TlKO2 [R-3m, rhombohedral] by SCAN+rVV10 => average volume per atom 16 A^3/atom